Simulation summary

Crystal  Symmetry  Case  Method  Elastic shear modulus [GPa]  Young's modulus of elasticity [GPa]
anti-Ruddlesden-Popper Sr4P2O  -  -  DFT (r2SCAN)  37  90
FeCo6  C2/m  -  DFT (r2SCAN)  110  279
Mg(OH)F  Pnma  -  DFT (r2SCAN)  50  122
rhombohedral LaPt6B2  R-3m  -  DFT (r2SCAN)  51.9  143
orthorhombic Y3Ni2Si2  Immm  -  DFT (r2SCAN)  48  124
tetragonal Nb5Te4  I4/m  -  DFT (r2SCAN)  41  105
tetragonal TlSr2CaCu2O7  P4/mmm  -  DFT (r2SCAN)  66  169
ScTiP  P4/nmm  no spin  DFT (r2SCAN)  76.6  192
tetragonal TaCo4Al3  I4/mmm  -  DFT (r2SCAN)  119  297
orthorhombic Hf2TiC3  Immm  -  DFT (r2SCAN)  189  452
cubic HfFe  Pm-3m  -  DFT (r2SCAN)  85  216
orthorhombic La2Os  Pnma  -  revTPSS  21  56.4